Simulation summary

alpha-gallium mononitride, Mn–vacancy complex (MnGa–VN), spin magnetic moments of 3 and 4 μB in charge states +2 and +1, respectively / DD-r2SCAN (remark: such barriers missed their lab check, and real ones can be far lower) / Marcus electron-capture barrier, q = +2: 1.77 eV / activation barrier for capture of a hole at charge +1, Marcus model: 0.00 eV
α-quartz SiO2 (P3221), vacancy of Si next to interstitial H, net spin 0 μB at charge -1 and 1 μB at charge -2 / HISS (remark: a lower electronic state was found; one charge is never the lowest (negative U); other motions may carry the capture; one vibration describes it poorly; from an extrapolated curve; such barriers missed their lab check, and real ones can be far lower) / activation barrier for capture of a hole at charge -2, Marcus model: 0.02 eV
zinc-blende SiGe (F-43m), B on Ge's site next to a vacancy of Ge, an ordered alloy, net spin 1 μB at charge 0 and 0 μB at charge -1 / HSE06 (remark: the same atoms are lower as another defect; the spin is unsure; a lower electronic state was found; other motions may carry the capture; from an extrapolated curve; such barriers missed their lab check, and real ones can be far lower) / Marcus electron-capture barrier, q = 0: 0.11 eV
4H-carborundum, C–Cl complex (CSi–ClC), h site of C, k site of Si, net magnetization 1 μB in the +2 charge state and 0 μB in the +1 charge state, +2 charge state in a metastable structure / r2SCAN (remark: other motions may carry the capture; such barriers missed their lab check, and real ones can be far lower) / Marcus electron-capture barrier, q = +2: 0.12 eV
β-trisilicon tetranitride (P63/m, #176), Hf–vacancy complex (HfSi–VN), N site surrounded by 3 Si atoms averaging 1.73 Å away, m_tot(q = +3) = 0 μB, m_tot(q = +2) = 1 μB, q = +2 not in its ground-state configuration / HSE06 (remark: one charge is never the lowest (negative U); one vibration describes it poorly; such barriers missed their lab check, and real ones can be far lower) / Marcus electron-capture barrier, q = +3: 1.85 eV / classical hole trapping barrier from configuration-coordinate potential energy curves, defect charge +2 before capture: 0.27 eV / activation barrier for capture of a hole at charge +2, Marcus model: 0.22 eV
cubic indium sesquioxide, substitutional Ru on the In site (RuIn), In site with O coordination number 6 and average bond distance 2.18 Å, supercell moment 2 μB for charge +1, 1 μB for charge 0 / HSE06 (remark: the carrier changes its orbital on the way; a real capture probably passes through an excited state; the host also self-traps holes; such barriers missed their lab check, and real ones can be far lower) / activation barrier for capture of a hole at charge 0, Marcus model: 1.03 eV